Compound & Symmetry & Functional & Result \\
\hline
Pd8In2P & P4/mmm & r2SCAN & average Bader volume per Pd atom 16.3 Å³; average Bader volume per In atom 14.7 Å³; average Bader volume per P atom 12.5 Å³ \\
orthorhombic Ni5Mg7Y & #44 & r2SCAN & average Bader volume per Y atom 17.5 Å³; average Bader volume per Mg atom 7.9 Å³; average Bader volume per Ni atom 28.3 Å³ \\
tetragonal Np2BaCs2S7 & #139 & r²SCAN+rVV10 & average Bader volume per Cs atom 38.7 Å³; average Bader volume per Ba atom 28.1 Å³; average Bader volume per Np atom 17.8 Å³; average Bader volume per S atom 31.7 Å³ \\
Na2RhCuH6 & P-3m1 & r2SCAN & average Bader volume per Na atom 10.0 Å³; average Bader volume per Rh atom 17.5 Å³; average Bader volume per Cu atom 17.5 Å³; average Bader volume per H atom 9.4 Å³ \\
orthorhombic AlPbTlF6 & #74 & r2SCAN & average Bader volume per Tl atom 31.7 Å³; average Bader volume per Pb atom 20.9 Å³; average Bader volume per Al atom 3.0 Å³; average Bader volume per F atom 15.0 Å³ \\
monoclinic NbFr3F7 & #8 & r2SCAN & average Bader volume per Fr atom 41.6 Å³; average Bader volume per Nb atom 10.6 Å³; average Bader volume per F atom 16.1 Å³ \\
Ra3Tc2O8 & R-3m & r2SCAN & average Bader volume per Ra atom 26.8 Å³; average Bader volume per Tc atom 12.7 Å³; average Bader volume per O atom 15.9 Å³ \\
PbZrF6 & Fm-3m & r2SCAN & average Bader volume per Pb atom 22.9 Å³; average Bader volume per Zr atom 9.9 Å³; average Bader volume per F atom 17.8 Å³ \\